DFT results

| compound | space group | case | theory | remark | net spin moment of the cell [μB] | largest spin moment on one atom [μB] |
|---|---|---|---|---|---|---|
| rhombohedral Cd₅SeTe₄ | R3m, rhombohedral | point defect Bi_Te (site 1 of 4), substituted fraction x = 1/16 | DFT (PBE) | doubtful: the moment doesn't fit the electron count, so bands are partly filled on this k-mesh | 0.556 | 0.116 |
| rhombohedral GaInO₃ | R32, rhombohedral | point defect Zn_In, substituted fraction x = 1/8 | DFT-LDA | - | 1 | 0.107 |
| chalcopyrite MgP₂Sn | - | point defect V_Mg⁰, 32-atom supercell | DFT (PBEsol) | doubtful: the moment doesn't fit the electron count, so bands are partly filled on this k-mesh | 1.185 | 0.251 |
| monoclinic SiC (carborundum) | Cm, monoclinic | point defect Al_Si (site 6 of 6), substituted fraction x = 1/12 | r2SCAN meta-GGA | doubtful: the moment doesn't fit the electron count, so bands are partly filled on this k-mesh | 0.554 | 0.101 |
| trigonal AlInP₂ | P3m1, trigonal | point defect Si_Al, substituted fraction x = 1/9 | DFT (PBE) | doubtful | 0.266 | 0.018 |
| monoclinic Al₂Ga₂O₈Sn | C2/m, monoclinic | point defect V_Al⁰, 39-atom supercell | BLYP+D3(BJ) | - | 3 | 0.618 |
| orthorhombic InN₅Sc₄ | Immm, orthorhombic | point defect Nᵢ⁰, 30-atom supercell | DFT (PBEsol) | - | 1 | 0.264 |
| orthorhombic Ge₂Si₅ | Imm2, orthorhombic | point defect Cuᵢ⁰, 28-atom supercell | DFT-LDA | doubtful | 0.000 | 0.000 |
| ScAl2N3 | P63mc | neutral N vacancy (next to 1 Al and 3 Sc), 48-atom cell | r2SCAN meta-GGA | - | 1 | 0.079 |
| K2MnS2 | Ibam | Ba substituting for K, 12.5% Ba | DFT (PBE) | - | 19 | 4.021 |
| orthorhombic CdMgSe₂Te₂Zn₂ | Cmm2, orthorhombic | point defect V_Zn⁰, 32-atom supercell | DFT (PBE) | doubtful: the moment doesn't fit the electron count, so bands are partly filled on this k-mesh | 0.506 | 0.047 |
| orthorhombic Mg₂O₅Zn₃ | Imm2, orthorhombic | point defect N_O (site 3 of 3), dopant: N, 10% | PBEsol+D3 | doubtful | 1 | 0.652 |
| InAl3O6 | Cm | N substituting for O (site 4 of 6), 8.33% N | DFT (PBEsol) | - | 1 | 0.400 |
| zircon-type lanthanum orthovanadate | - | point defect N_O, dopant: N, 12.5% | rev-vdW-DF2+U | - | 1 | 0.520 |
| tetragonal Ba₂O₉SrTi₃ | P4mm, tetragonal | point defect V_O⁰ (site 6 of 6), 30-atom supercell | DFT (PBE) | doubtful: the moment doesn't fit the electron count, so bands are partly filled on this k-mesh | 1.397 | 0.116 |
| orthorhombic barium dichloride | Pnma, orthorhombic | point defect Te_Cl (12-fold site), dopant: Te, 6.25% | WC | - | 1 | 0.701 |